First-principles data

PBE0@PBE gives HZO [P4̄m2] a theoretical smallest direct gap of 7.062 eV.
PET-OMat-S (machine-learned potential) predicts that CoNi₂Pd₂ [R3m] has a bulk modulus of 181 GPa.
DFT-PBE predicts that CaMg₉Co₂ [P6/mmm] (-1.6% uniaxial deformation along [11̄00]) has a density of states within about 0.4 eV of the Fermi level of 0.742 states/eV per atom, an energy relative to the unstrained cell of 0.302 meV/atom and a uniaxial stress, positive in tension of -0.645 GPa.
revPBE gives SnGe4C [C2] (remark: doubtful: the gap is so narrow that the bands may be crossed or inverted) a theoretical smallest direct gap of 0.427 eV.
DFT (LDA) gives ScBi₂SbTe₆ [R3m] (remark: doubtful: it includes the strain energy of another functional's geometry) a formation energy of -0.4 eV per atom.
DFT-PBE gives HgZnTe₂ [P4̄m2] (-4.5% uniaxial deformation along [001]) a lowest optical phonon at the zone centre (negative if imaginary) of 30.11 cm⁻¹.
MACE-MPA-0 (machine-learned potential) gives CuPt-ordered In₂PAs [R3m] a volume of 28 Å³ per atom.
DFT-PBEsol predicts that SiSn [Fmmm] has a lowest optical phonon at the zone centre (negative if imaginary) of 66.18 cm⁻¹.
PET-MAD-S 1.6 (machine-learned potential) predicts that a 2D form of WZrS₄ has a formation energy of -1.1 eV per atom.
In the lab, KCl (Fm-3m) shows a band gap of 8.7 eV (rock salt, mostly low-temperature values). GW (G0W0@LDA) predicts that rock-salt potassium chloride [Fm3̄m] has a theoretical band gap of 8.0 eV.
DFT-PBEsol predicts that InGa₃O₆ [Cm] has a volume of 11 Å³ per atom.
DFT-r2SCAN gives a 2D form of iron(III) chloride (remark: doubtful) an electron effective mass of 3.07 electron masses.
DFT-PBE gives Pb₄S₃Se [R3̄m] (-2.4% uniaxial deformation along [0001]) a volume of 28 Å³ per atom.
revPBE gives Ba₃SrNb₂O₉ [P6₃/mmc] (under 4 GPa pressure) a hole mass (harmonic mean over directions) of 2.554 m_e.
HSE06@PBE predicts that CsAuBr₂Cl [Cm] ((100) in-plane biaxial strain of -1%) (remark: doubtful: the step to a band edge, which was taken from another method's bands, may not hold here) has a theoretical smallest direct gap of 0.557 eV.
DFT-PBEsol predicts that KNa₄AgSb₂ [R3̄m] has a hole mass (harmonic mean over directions) of 0.367 m_e.